Calculated properties

Q: What does r2SCAN+SOC give for the (0 1 0) surface plane of AsAuTe4 (space group No. 12) (6.3 Å film)?
A: The CBM depth below vacuum is 4.93 eV.

Q: What does DFT-LDA give for the (0 1 0) surface plane of BrHORb2 (space group No. 11) (8.8 Å film)?
A: The CBM depth below vacuum is 1.91 eV.